TM gives a thin (010)-oriented layer of Ca-Mg-Sn compound CaMg5Sn6 (approximately 14 Å in thickness, {110}-oriented with respect to the parent tetragonal axes) (remark: doubtful) a density of states N(E) averaged over approximately EF ± 0.2 eV of 0.451 states/eV per atom.